{"formula": "intermetallic Dy6Ni16Be7", "sg": "Fm-3m", "xc": "a learned potential, on a structure that the potential relaxed and DFT didn't", "MLIP-relaxed volume (no DFT relaxation) [Å³/atom]": 13.06, "MLFF formation energy E_form of the MLFF-optimised structure without DFT re-optimisation [eV atom⁻¹]": -0.372, "ML-potential decomposition energy (negative if stable, structure relaxed by the potential and not by DFT) [meV per atom]": 91}
{"formula": "zinc molybdenum sulfide (ZnMo6S8)", "sg": "P1", "xc": "a learned potential, on a structure that the potential relaxed and DFT didn't", "MLIP-relaxed volume (no DFT relaxation) [Å³/atom]": 17.76, "MLFF formation energy E_form of the MLFF-optimised structure without DFT re-optimisation [eV atom⁻¹]": -0.753, "ML-potential decomposition energy (negative if stable, structure relaxed by the potential and not by DFT) [meV per atom]": 45}
{"formula": "Pd2Ga3", "sg": "I4/mmm", "xc": "a learned potential, on a structure that the potential relaxed and DFT didn't", "MLIP-relaxed volume (no DFT relaxation) [Å³/atom]": 14.74, "MLFF formation energy E_form of the MLFF-optimised structure without DFT re-optimisation [eV atom⁻¹]": -0.543, "ML-potential decomposition energy (negative if stable, structure relaxed by the potential and not by DFT) [meV per atom]": 77}
{"formula": "Ba3BiO", "sg": "P63/mmc", "xc": "a learned potential, on a structure that the potential relaxed and DFT didn't", "MLIP-relaxed volume (no DFT relaxation) [Å³/atom]": 31.16, "MLFF formation energy E_form of the MLFF-optimised structure without DFT re-optimisation [eV atom⁻¹]": -1.672, "ML-potential decomposition energy (negative if stable, structure relaxed by the potential and not by DFT) [meV per atom]": 78}
{"formula": "TaSiP", "sg": "Pnma", "xc": "a learned potential, on a structure that the potential relaxed and DFT didn't", "MLIP-relaxed volume (no DFT relaxation) [Å³/atom]": 14.86, "MLFF formation energy E_form of the MLFF-optimised structure without DFT re-optimisation [eV atom⁻¹]": -0.599, "ML-potential decomposition energy (negative if stable, structure relaxed by the potential and not by DFT) [meV per atom]": 94}
{"formula": "BaNiSn", "sg": "Pnma", "xc": "a learned potential, on a structure that the potential relaxed and DFT didn't", "MLIP-relaxed volume (no DFT relaxation) [Å³/atom]": 24.55, "MLFF formation energy E_form of the MLFF-optimised structure without DFT re-optimisation [eV atom⁻¹]": -0.401, "ML-potential decomposition energy (negative if stable, structure relaxed by the potential and not by DFT) [meV per atom]": 149}
{"formula": "intermetallic HfTi2Al7", "sg": "Pmm2", "xc": "a learned potential, on a structure that the potential relaxed and DFT didn't", "MLIP-relaxed volume (no DFT relaxation) [Å³/atom]": 16.26, "MLFF formation energy E_form of the MLFF-optimised structure without DFT re-optimisation [eV atom⁻¹]": -0.382, "ML-potential decomposition energy (negative if stable, structure relaxed by the potential and not by DFT) [meV per atom]": 48}
{"formula": "potassium copper manganese oxide (KCuMn2O6)", "sg": "P-31m", "xc": "a learned potential, on a structure that the potential relaxed and DFT didn't", "MLIP-relaxed volume (no DFT relaxation) [Å³/atom]": 13.41, "MLFF formation energy E_form of the MLFF-optimised structure without DFT re-optimisation [eV atom⁻¹]": -1.574, "ML-potential decomposition energy (negative if stable, structure relaxed by the potential and not by DFT) [meV per atom]": 25}
{"formula": "sodium nickel manganese oxide (NaNi2MnO6)", "sg": "Cm", "xc": "a learned potential, on a structure that the potential relaxed and DFT didn't", "MLIP-relaxed volume (no DFT relaxation) [Å³/atom]": 11.27, "MLFF formation energy E_form of the MLFF-optimised structure without DFT re-optimisation [eV atom⁻¹]": -1.361, "ML-potential decomposition energy (negative if stable, structure relaxed by the potential and not by DFT) [meV per atom]": 61}
{"formula": "potassium copper scandium telluride (KCuSc2Te4)", "sg": "R3m", "xc": "a learned potential, on a structure that the potential relaxed and DFT didn't", "MLIP-relaxed volume (no DFT relaxation) [Å³/atom]": 28.63, "MLFF formation energy E_form of the MLFF-optimised structure without DFT re-optimisation [eV atom⁻¹]": -1.179, "ML-potential decomposition energy (negative if stable, structure relaxed by the potential and not by DFT) [meV per atom]": 10}